DFT results

3C-SiC in F-43m, Mo on Si's site, net spin 0 μB at charge +2 and 1 μB at charge +1 by DD-r2SCAN + one-dimensional multiphonon theory with HSE06 coupling (remark: other routes probably dominate; such values missed their lab check badly, and real capture can be far faster) -> σp(T = 300 K) for direct multiphonon capture of a hole at a defect of charge +1 1.9e-24 cm²
cubic Y2O3 in Ia-3, Sn on Y's site, on the Y site with 6 O neighbours at a mean 2.28 Å, net spin 0 μB at charge +1 and 1 μB at charge 0 by DD-r2SCAN + one-dimensional multiphonon theory with HSE06 coupling (remark: one charge is never the lowest (negative U); from an extrapolated curve; near or past the s-wave limit, so it only shows fast capture; such values missed their lab check badly, and real capture can be far faster) -> direct multiphonon electron capture cross-section at room temperature, charge state +1 3.6e-12 cm²
quartz (silica) in P3221, No. 154, complex formed by gallium replacing silicon and zirconium replacing silicon, N↑ − N↓ equivalent to 2 μB at q = +1 and 1 μB at q = 0, higher-lying local minimum at q = +1 by DD-r2SCAN + one-dimensional multiphonon theory with HSE06 coupling (remark: the same atoms are lower as another defect; from an extrapolated curve; near or past the s-wave limit, so it only shows fast capture; such values missed their lab check badly, and real capture can be far faster) -> σp(T = 300 K) for direct multiphonon capture of a hole at a defect of charge 0 1.7e-14 cm²
GaN (gallium nitride), complex formed by calcium replacing gallium and cadmium replacing gallium, total magnetic moment 1 μB for q = +1 and 0 μB for q = 0 by HSE06 + one-dimensional multiphonon theory (remark: the spin is unsure; may be a broken-symmetry spin state; such values missed their lab check badly, and real capture can be far faster) -> σp(T = 300 K) for direct multiphonon capture of a hole at a defect of charge 0 5.7e-15 cm², σp(T = 150 K) for direct multiphonon capture of a hole at a defect of charge 0 5.4e-15 cm², σp(T = 450 K) for direct multiphonon capture of a hole at a defect of charge 0 6.4e-15 cm², direct multiphonon hole capture coefficient at room temperature for the defect in charge state 0 5.8e-08 cm³/s, local Arrhenius activation energy of the cross-section for capturing a hole at charge 0, near 300 K 0.01 eV
HfZrO4 (HZO) in Pc, No. 7, titanium replacing hafnium, total magnetic moment 1 μB for q = -1 and 2 μB for q = -2 by r2SCAN + one-dimensional multiphonon theory with HSE06 coupling (remark: such values missed their lab check badly, and real capture can be far faster) -> direct multiphonon electron capture cross-section at room temperature, charge state -1 1.1e-17 cm²
anatase TiO2 in I41/amd, N on O's site, net spin 2 μB at charge +3 and 1 μB at charge +2, in a metastable form at charge +2 by HSE06 + one-dimensional multiphonon theory (remark: one charge is never the lowest (negative U); the host also self-traps holes; such values missed their lab check badly, and real capture can be far faster) -> σp(T = 300 K) for direct multiphonon capture of a hole at a defect of charge +2 8e-18 cm², σp(T = 150 K) for direct multiphonon capture of a hole at a defect of charge +2 1.8e-18 cm², σp(T = 450 K) for direct multiphonon capture of a hole at a defect of charge +2 2e-17 cm², direct multiphonon hole capture coefficient at room temperature for the defect in charge state +2 7.7e-11 cm³/s, local Arrhenius activation energy of the cross-section for capturing a hole at charge +2, near 300 K 0.06 eV